Computed values

- tetragonal Ga2SiPo in I-42d, (102) surface plane: r2SCAN+rVV10 surface energy 0.8 J/m²
- tetragonal Hf2Si3 (hafnium silicide) in I-4m2, (114) surface plane: r2SCAN+rVV10 surface energy 1.9 J/m²
- orthorhombic Ge2As2S7 in Fdd2, (001) surface plane: r2SCAN surface energy 0.2 J/m²
- Cs2Ag in P21/m, (001) surface: r2SCAN surface energy 0.1 J/m²
- monoclinic Sr5Ge2N6 in C2/c, (11-1) surface plane: r2SCAN surface energy 0.9 J/m²
- cubic Laves phase YCo2 in Fd-3m, (111) surface: r2SCAN surface energy 1.4 J/m²
- PON in Cc, (001) surface: r2SCAN surface energy 1.4 J/m²
- LiBiS2 in I41/amd, (101) surface: r2SCAN surface energy 0.3 J/m²
- rhombohedral Cu4Ti11S24 (copper titanium sulfide) in R-3, (2-1-13) surface plane: r2SCAN surface energy 0.3 J/m²
- tetragonal BeB2CN4 in I-4, (110) surface plane: r2SCAN (remark: may be polar) surface energy 2.8 J/m²
- BaPbNbVO6 in F-43m, (211) surface: r2SCAN (remark: perhaps lowered by a distortion) surface energy 1.0 J/m²
- CH2ClF in P21, (101) surface: r2SCAN+rVV10 surface energy 0.1 J/m²
- rhombohedral yttrium orthoscandate in R-3, (11-20) surface plane: r2SCAN+rVV10 surface energy 1.5 J/m²
- trigonal KGa5N5H in P3m1, (01-11) surface plane: r2SCAN (remark: may be polar) surface energy 1.5 J/m²
- trigonal SrCaMn2Bi2H2 in P3m1, (01-12) surface plane: r2SCAN (remark: may be polar) surface energy 0.7 J/m²
- monoclinic Sr2Mg2Sb3 (strontium magnesium antimonide) in C2/m, (20-1) surface plane: r2SCAN+rVV10 surface energy 0.7 J/m²
- Tl2ZnSiTe4 in I-42m, (321) surface: r2SCAN+rVV10 surface energy 0.4 J/m²
- orthorhombic La2SnO5 (lanthanum tin oxide) in Pnma, (210) surface plane: r2SCAN surface energy 0.8 J/m²
- monoclinic BaPTe3 in P21/c, (101) surface plane: r2SCAN surface energy 0.2 J/m²
- Sc2MoTc3 in P63/mmc, (0001) surface: r2SCAN surface energy 2.4 J/m²
- Tl2Mg2(SO4)3 langbeinite, (111) surface plane: r2SCAN (remark: may be polar) surface energy 0.7 J/m²
- monoclinic YMg2SbO6 in C2/m, (10-1) surface plane: r2SCAN surface energy 1.2 J/m²
- ZnMoN2 in P63mc, (20-25) surface: r2SCAN+rVV10 surface energy 2.6 J/m²
- monoclinic NiPtO3 (nickel platinum oxide) in P21/c, (001) surface plane: r2SCAN surface energy 1.4 J/m²
- Zn3Be2S5 in I-4m2, (100) surface: r2SCAN surface energy 0.6 J/m²
- rhombohedral SrCu2Ga intermetallic in R-3m, (11-26) surface plane: PBEsol surface energy 1.0 J/m²
- monoclinic TlBi3Te2I6 in Pc, (100) surface plane: r2SCAN+rVV10 surface energy 0.1 J/m²
- NiIrSi in F-43m, (210) surface, no spin: r2SCAN surface energy 2.2 J/m²
- cubic CaPt6O8 (calcium platinum oxide) in Pm-3, (221) surface plane: r2SCAN surface energy 1.8 J/m²
- hexagonal Ta4C3P in P63/mmc, (10-12) surface plane: r2SCAN+rVV10 surface energy 2.6 J/m²
- cubic Gd2Te2O7 in Fd-3m, (110) surface plane: r2SCAN (remark: perhaps lowered by a distortion) surface energy 0.1 J/m²
- rhombohedral AgBiTi2O6 (silver bismuth titanium oxide) in R3, (10-11) surface plane: r2SCAN+rVV10 surface energy 1.1 J/m²